First-principles data

compound	space group	case	theory	computed band gap [eV]
Ni7Ge2Si2	P3m1	-	WC	0.00
Nb5Ru intermetallic	P4/mmm	(001) plane strained biaxially by +2%	r2SCAN	0.00
C6H10Cl4N4Sn	P-1	pressure: 1.5 GPa	HSE06+D3	2.38
RbTlP (rubidium thallium phosphide)	C2/m	-	HSE06	0.25
Ge3Cl4Br2	P-3m1	-	LDA (VWN)	2.21
NbCo6Ag5 intermetallic	Cmmm	-	HSE06	0.00
CdZn7S7Se	P3m1	-	B3PW91	2.17
Mn13Fe3	Amm2	+2.4% biaxial strain in the (100) plane	HSE06	0.00
Mg3Cd3Se4Te2	P3m1	-	r2SCANh	1.57
Au2Pb5 intermetallic	R-3m	pressure: 1.5 GPa	PBEsol	0.00
CdHgSeTe	Pmm2	biaxially strained by +3% in the (010) plane, cell otherwise fixed	HSE06	0.28
Be2Zn2STe3	Pmm2	pressure: 1 GPa	B1WC	2.36